Calculated properties

N on O's site next to interstitial Zn in wurtzite ZnO (P63mc) (charge +2, spin 1/2, about C1 symmetry, nucleus: Zn with 3 O at 1.91 to 2.00 Å and 1 N at 2.20 Å, 2.2 Å from the atom with the most spin) was studied in DD-PBE0 on HSE06 geometries (remark: the isotropic part lacks core polarization), where its isotropic ⁶⁷Zn hyperfine coupling a equals -21.4 MHz and its axial ⁶⁷Zn hyperfine coupling b (A∥ = a + 2b) equals 4.71 MHz.

Sb on Si's site next to Zn on Si's site in diamond cubic Si (Fd-3m) (charge 0, spin 1/2, about Cs symmetry, nucleus: Zn with 3 Si at 2.32 to 2.40 Å and 1 Sb at 2.57 Å, part of the defect, 2.39 Å from the atom with the most spin) was studied in PBEsol on HSE06 geometries (remark: probably depends on the cell's size; the isotropic part lacks core polarization), where its isotropic ⁶⁷Zn hyperfine coupling a equals -5.01 MHz and its axial ⁶⁷Zn hyperfine coupling b (A∥ = a + 2b) equals 7.16 MHz.

Ga on Zn's site next to N on O's site in InGaZnO4 (P2/m) (Ga and Zn ordered in rows, charge +1, spin 1/2, on the O site with 2 Ga and 2 Zn at a mean 2.03 Å, about Cs symmetry, nucleus: Zn with 4 O at 1.93 to 2.02 Å, 2.55 Å from the atom with the most spin) was studied in DD-PBE0 on HSE06 geometries (remark: the isotropic part lacks core polarization), where its isotropic ⁶⁷Zn hyperfine coupling a equals -16.4 MHz and its axial ⁶⁷Zn hyperfine coupling b (A∥ = a + 2b) equals 2.05 MHz.

A zinc atom occupying an indium lattice site in bixbyite diindium trioxide (Ia-3, no. 206) (charge +1, spin 1, on the In site with 6 O at a mean 2.19 Å, about C2 symmetry, nucleus: Zn with 4 O at 1.97 to 2.11 Å, part of the defect, 2.6 Å from the atom with the most spin) was studied in DD-PBE0 on HSE06 geometries (remark: a lower, rearranged state exists; the isotropic part lacks core polarization), where its isotropic ⁶⁷Zn hyperfine coupling a equals -20.6 MHz and its axial ⁶⁷Zn hyperfine coupling b (A∥ = a + 2b) equals -0.69 MHz.